[r2SCAN meta-GGA] Nd3TaN4 in C2/c: volume per atom = 14.9 Å³ per atom
[r2SCAN meta-GGA] NbPd3Te in Amm2: magnetization M = 0.02 μB per atom